Calculated properties

Task: estimate the DD-r2SCANH result for TlCdInCl6 [P312].
Answer: calculated bandgap 6.05 eV

Task: estimate the PBEsol result for Nb2TaMo [Pmmm] (on the lattice of Nb2WMo).
Answer: calculated bandgap 0.00 eV

Q: What does HSE06 give for TiTaW2Si2 [Fmm2]?
A: The calculated bandgap is 0.00 eV.

Q: What does B3PW91 give for Sn₃Pb₃S₄Se₂ [P3m1, trigonal] (uniaxial strain ∥ [0001]: +2%, transverse dimensions constant)?
A: The calculated bandgap is 1.04 eV.